Compound & Space group & System & Theory & Average volume per atom [Å3/atom] \\
\hline
Al$_4$Pd$_5$Y & P4/mmm & -0.75% uniaxial strain parallel to [100] & r2SCAN & 15.4 \\
B$_7$Bi$_3$As$_2$Sb$_2$ & R3m & - & PET-MAD-S 1.6 (machine-learned potential) & 17.9 \\